Task: estimate the r²SCAN result for BaS7 in C2, #5.
Answer: energy of formation -0.60 eV per atom

Q: What does HSE06+D3 give for Ag2PdO2 in Immm, #71?
A: The energy of formation is -0.17 eV per atom.

Task: estimate the r2SCAN+rVV10 result for Cs4Ta2S11 in Pca2_1, #29.
Answer: energy of formation -1.14 eV per atom

Task: estimate the r²SCAN result for Hf2Zr6Re in R-3 (no spin).
Answer: energy of formation -0.06 eV per atom

Q: What does r2SCAN+rVV10 give for Rb4Pd in P-3m1, #164?
A: The energy of formation is 0.09 eV per atom.

Q: What does r²SCAN give for CuBe3GaO5 in R3m, #160?
A: The energy of formation is -2.34 eV per atom.

Task: estimate the HSE result for defect chalcopyrite CoGa2S4.
Answer: energy of formation -0.84 eV per atom

Task: estimate the r²SCAN result for NdMnB4 in Pbam, #55.
Answer: energy of formation -0.52 eV per atom

Q: What does r2SCAN+rVV10 give for Ag2Mo3Te6 in C2/m?
A: The energy of formation is -0.12 eV per atom.

Task: estimate the r²SCAN result for Na2ZnSnS4 in I-42m, #121.
Answer: energy of formation -0.95 eV per atom

Q: What does r²SCAN give for Mg2AuIn in P4/mmm, #123?
A: The energy of formation is -0.38 eV per atom.

Task: estimate the r2SCAN+D4 result for Hf2Zr2C3Cl2 in R-3m, #166.
Answer: energy of formation -1.46 eV per atom

Task: estimate the r2SCAN+rVV10 result for Sm3Ni6Sb5 in P6_3/m, #176.
Answer: energy of formation -0.66 eV per atom

Q: What does r²SCAN give for post-titanite CaGe2O5?
A: The energy of formation is -2.29 eV per atom.

Task: estimate the r²SCAN result for (Se4S2)(Se6)2 in P-1, #2.
Answer: energy of formation 0.03 eV per atom

Task: estimate the r²SCAN result for SnTa2MoSe3S3 in P6_3, #173.
Answer: energy of formation -0.92 eV per atom